Simulation summary

- Zn2(BO3)(OH) [P2_1]: r²SCAN+rVV10 magnetic moment per atom 0.00 μ_B/atom
- Bi4SiTe5 [I4/m]: r²SCAN magnetic moment per atom 0.00 μ_B/atom
- KNaAl2H8 [R-3m]: r²SCAN+rVV10 magnetic moment per atom 0.00 μ_B/atom
- PbGeBr2Cl2 [P2_1/m]: rev-vdW-DF2 magnetic moment per atom 0.00 μ_B/atom
- bromine trichloride [R-3]: r²SCAN+rVV10 magnetic moment per atom 0.00 μ_B/atom
- SrLaON [P4/mmm]: HSE magnetic moment per atom 0.00 μ_B/atom
- tellurium tetraiodide [I4/mmm]: r²SCAN+rVV10 magnetic moment per atom 0.00 μ_B/atom
- LaPd2Si [Pnma]: r²SCAN magnetic moment per atom 0.00 μ_B/atom